Computed values

According to r²SCAN, a (100) film of ZrMo4 (about 7 Å thick ({210} on the underlying cubic axes)) has an electron work function of 4.3 eV.
According to HSE06, the monoclinic Rh$_{3}$Sn$_{4}$ (100) surface (C2/m) (18.8 Å thick layer) has an electron work function of 4.2 eV.
At the HSE06 level, the hexagonal NiCu$_{3}$ (11$\bar{2}$0) surface (P$\bar{6}$m2) (7.5 Å thick layer) (remark: doubtful) shows an electron work function of 4.2 eV.
At the r²SCAN level, the monoclinic WPt$_{3}$Ni (010) surface (C2/c) (13.7 Å thick layer) shows an electron work function of 5.3 eV.